First-principles data

| Crystal | Space group | Functional | Result |
|---|---|---|---|
| TaPaTl₂O₈ | Cmmm | HSE06 | calculated minimum vertical gap between the valence and conduction bands 3.05 eV; calculated band gap with SOC 2.92 eV; calculated minimum direct band gap with spin-orbit coupling 2.92 eV |
| Mg₂CaSe₃ | Immm | r2SCAN shifted to the HSE06 gap | energy at which direct absorption first reaches 1 per micrometre 3.23 eV; calculated blueshift of the absorption onset from the bandgap 0.12 eV; energy at which direct absorption first reaches 10 per micrometre 4.35 eV; direct absorption coefficient at 589 nm 0.00 per μm; theoretical maximum power conversion efficiency of a 0.5 μm thick solar cell from direct absorption 2.6 % |